MgLu3O (R-3m, no. 166), with the lattice vectors of MgGd3O
functional: OFR2
N(E) within ~0.4 eV of EF: 0.701 states/eV per atom